AlO8Pt2Ta (Imm2, no. 44)
functional: r²SCAN
net magnetic moment: 0.00 μB per atom

Hf4O16Si3Ti (Cm, no. 8)
functional: r²SCAN+rVV10
net magnetic moment: 0.00 μB per atom

H8MgOs (I-42m, no. 121)
functional: r²SCAN
net magnetic moment: 0.00 μB per atom

LaRuSi (P4/nmm)
functional: r²SCAN
net magnetic moment: 0.00 μB per atom

BiCHo2 (P63/mmc, no. 194)
functional: r²SCAN
remark: 4f moments left out
net magnetic moment: 0.00 μB per atom

O7Pr2Sc2Sr (I4/mmm, no. 139)
functional: r²SCAN
remark: 4f moments left out
net magnetic moment: 0.00 μB per atom

tetragonal SrSnO3 (I4/mcm)
functional: r²SCAN
net magnetic moment: 0.00 μB per atom

CaGeSr (Pnma, no. 62)
functional: r²SCAN
net magnetic moment: 0.00 μB per atom